Computed values

compound & case & theory & remark & activation barrier relative to the adsorbed reactant [eV] & E_TS relative to the gas-phase reactant [eV] & change in transition-state energy from the clean surface, with both energies relative to the gas [eV] \\
\hline
reaction Rh(acac)(CO)2* → Rh(CH3C(O)CHC(CH2)O)(CO)2* + H* on Rh(111) precovered with 6.4 CH3 per nm² & 1.57 nm² cell, acac: acetylacetonate & rev-vdW-DF2 & this method missed its lab check on clean surfaces' barriers; the barrier may be too high, as the path starts above the reactants' lowest state & 1.29 & -1.23 & 1.69 \\